First-principles data

With r²SCAN, we obtain for Zr2Zn (space group Cmcm) a plasma frequency of 3.29 eV, a Fermi-surface rms average of v_F of 3.42 ×10⁵ m/s, a ρ_0λ product of 16.6 ×10⁻¹⁶ Ω m², an ω_p,min of 2.90 eV, a max. plasma freq. of 3.54 eV and a resistivity–mean free path product along the best axis of 15.2 ×10⁻¹⁶ Ω m². Calculations on Sb(HF2)F4 (space group #12) with r²SCAN+rVV10 yield a V/N of 13 Å^3/atom.